Simulation summary

r²SCAN+rVV10 gives TlCd<sub>5</sub>O(OH)<sub>6</sub>F<sub>5</sub> (P1) a D<sub>calc</sub> of 6.00 g cm⁻³ and an E<sub>coh</sub> per atom of 3.54 eV atom⁻¹.

r2SCAN predicts that W5Ge3 (I4/mcm) has a formation energy of 0.23 eV atom⁻¹.

r²SCAN+rVV10 predicts that gallium selenide (Ga<sub>3</sub>Se<sub>4</sub>) (Cc) has a D<sub>calc</sub> of 4.97 g cm⁻³, a formation energy with respect to competing phases of 61 meV per atom and an E<sub>coh</sub> per atom of 3.47 eV atom⁻¹.

r2SCAN gives Ir4B (P21/m) a formation energy of -0.11 eV atom⁻¹.

r2SCAN predicts that titanium tantalum nitride (TiTaN<sub>3</sub>) (Pnma) has a net magnetic moment μ of 0.00 μ_B/atom.

HSE06 with spin-orbit coupling gives rubidium mercury cadmium arsenide (RbHg<sub>2</sub>Cd<sub>2</sub>As<sub>3</sub>) (Pmmm) a HSE06 band gap including spin–orbit coupling of 0.06 eV and a signed inversion gap at the HSE06 level (positive if normal, negative if inverted) of -0.15 eV.

r2SCAN gives scandium ruthenium germanide (ScRu<sub>2</sub>Ge) (Fm-3m) a compression modulus of 200 GPa.

HSE06 predicts that barium gadolinium oxide (Ba<sub>3</sub>Gd<sub>4</sub>O<sub>9</sub>) (R32) has a HSE06 mean altermagnetic band splitting of 0.014 eV.

r2SCAN gives Bi2O3 (P63) a D<sub>calc</sub> of 7.03 g cm⁻³, a formation energy with respect to competing phases of 75 meV per atom and an E<sub>coh</sub> per atom of 3.83 eV atom⁻¹. Experimentally, Bi2O3 (monoclinic, P21/c) has a cohesive energy of 3.573 eV per atom (0 K). Experimentally, Bi2O3 (α (bismite), P21/c) has a density of 9.371 g/cm³ (298 K, X-ray density).

r²SCAN+U predicts that copper platinum oxide (CuPtO<sub>2</sub>) (Cmme) has a cell volume per atom of 11.9 Å³/atom.

r²SCAN+U predicts that TiSbO<sub>2</sub> (Cmc2<sub>1</sub>) has a D<sub>calc</sub> of 5.47 g cm⁻³, a formation energy with respect to competing phases of 52 meV per atom and a Fermi-level density of states of 0.11 per eV per atom.

r²SCAN+rVV10 gives ScZrF7 (Imm2) a cell volume per atom of 13.9 Å³/atom.

r2SCAN predicts that the (112) face of U<sub>4</sub>Co<sub>3</sub>Ni intermetallic (P-4m2) has a workfunction of 3.83 eV.

r²SCAN+rVV10 gives chromium iridium oxide (CrIr<sub>2</sub>O<sub>7</sub>) (C222<sub>1</sub>) a D<sub>calc</sub> of 8.94 g cm⁻³, a formation energy with respect to competing phases of 49 meV per atom, an E<sub>coh</sub> per atom of 5.12 eV atom⁻¹ and a Fermi-level density of states of 0.38 per eV per atom.

r2SCAN predicts that the (101) face of manganese iron boride (MnFeB) (Ima2) has an E<sub>surf</sub> of 2.41 J m⁻².

r2SCAN gives the (010) face of LiBe<sub>4</sub>In<sub>4</sub>Al<sub>5</sub>Si<sub>6</sub>N<sub>20</sub> (Pc) an E<sub>surf</sub> of 1.77 J m⁻².

r2SCAN predicts that Hf<sub>5</sub>Nb<sub>3</sub> intermetallic (Pmma) has a D<sub>calc</sub> of 11.71 g cm⁻³, a formation energy with respect to competing phases of 14 meV per atom, an E<sub>coh</sub> per atom of 6.37 eV atom⁻¹ and a Fermi-level density of states of 0.89 per eV per atom.

r²SCAN+rVV10 gives Ru<sub>2</sub>Si<sub>2</sub>O<sub>9</sub> (P1) a maximum local magnetic moment of 1.21 μ_B and a saturation magnetisation μ_0M_s of 0.00 T.

r2SCAN predicts that yttrium indium nitride (Y<sub>2</sub>In<sub>3</sub>N<sub>5</sub>) (P3m1) has a maximum local magnetic moment of 0.24 μ_B, a saturation magnetisation μ_0M_s of 0.01 T, an absolute value of the spin polarization at E<sub>F</sub> of 61 % and an energy of the lowest non-ferromagnetic order relative to the ferromagnetic state of 5 meV per magnetic atom.

r2SCAN predicts that molybdenum cobalt boride (MoCoB) (Pnma) has a formation energy of -0.38 eV atom⁻¹.

r²SCAN+rVV10 predicts that titanium trisulfide (TiS<sub>3</sub>) (P2<sub>1</sub>/m) has a net magnetic moment μ of 0.00 μ_B/atom.

r²SCAN+U gives niobium molybdenum oxide (Nb<sub>3</sub>MoO<sub>8</sub>) (Cm) a formation energy of -2.65 eV atom⁻¹.

r²SCAN+U+rVV10 predicts that titanium vanadium iodide (TiVI<sub>6</sub>) (P4<sub>2</sub>/m) has a cell volume per atom of 37.0 Å³/atom.

r²SCAN+U gives FeO3 (C2/m) a maximum local magnetic moment of 3.84 μ_B, a saturation magnetisation μ_0M_s of 0.00 T and an energy of the lowest non-ferromagnetic order relative to the ferromagnetic state of -66 meV per magnetic atom.

r2SCAN predicts that GeRuO<sub>3</sub> (Pmn2<sub>1</sub>) has a formation energy of -1.35 eV atom⁻¹.

r2SCAN gives Au2Al3Si5 (P2/c) a formation energy of -0.18 eV atom⁻¹.

r²SCAN+U gives nickel gold fluoride (Ni<sub>2</sub>AuF<sub>6</sub>) (P2<sub>1</sub>/c) a maximum local magnetic moment of 1.72 μ_B, a saturation magnetisation μ_0M_s of 0.00 T and an energy of the lowest non-ferromagnetic order relative to the ferromagnetic state of -30 meV per magnetic atom.

r²SCAN+U gives strontium cobalt ruthenium oxide (Sr<sub>2</sub>CoRuO<sub>6</sub>) (C2/m) a formation energy of -2.13 eV atom⁻¹.

PBEsol gives Nb<sub>2</sub>Fe intermetallic (P4<sub>2</sub>/mnm) a D<sub>calc</sub> of 8.86 g cm⁻³, a formation energy with respect to competing phases of 41 meV per atom and a Fermi-level density of states of 1.02 per eV per atom.

r2SCAN predicts that the (0001) face of TiCrSn<sub>4</sub> intermetallic (P6<sub>2</sub>22) has an E<sub>surf</sub> of 0.79 J m⁻².

r²SCAN+rVV10 predicts that SnSF<sub>2</sub> (P2<sub>1</sub>/m) has a cell volume per atom of 17.5 Å³/atom.

r²SCAN+U predicts that sodium manganese oxide (Na<sub>4</sub>MnO<sub>4</sub>) (P-1) (element: Na) has a binding energy of the most weakly bound Na atom of 1.98 eV, a deintercalation potential of the least strongly bound Na atom of 1.98 V, an effective volume of the most weakly bound Na atom of -2.0 Å3 and a change in net cell magnetisation due to a single neutral Na vacancy of -1 μ_B.